First-principles data

γ-Ni by EAM (force field) → G$_{H}$ 85.49 GPa, Hill-averaged Young's modulus 221.3 GPa, elastic stiffness coefficient c$_{11}$ 244.4 GPa, elastic stiffness coefficient c$_{12}$ 147.2 GPa, elastic stiffness coefficient c$_{44}$ 124.7 GPa [expt.: shear modulus = 76 GPa (typical value), Young's modulus = 205 GPa (bulk), C11 = 250.8 GPa (fcc, single crystal, 300 K), C12 = 147.3 GPa (single crystal, 293 K, adiabatic), C44 = 124.7 GPa (cubic, single crystal, 298 K)]
VNb2TaO8 in Cmm2, -1% biaxial strain in the (001) plane by PET-OMat-S (machine-learned potential) → volume 12 Å³/atom
tetragonal CsAuI$_{3}$ in I4/mmm, no. 139, +1.2% (100) biaxial strain by r²SCAN → theoretical electronic band gap 0.9 eV [expt.: unstrained CsAuI3 (distorted perovskite, I4/mmm): optical gap = 1.31 eV (optical reflectivity)]
chalcopyrite ZnSiAs$_{2}$ by PBEsol → lowest optical phonon frequency at Γ (imaginary shown as negative) 70.87 cm-1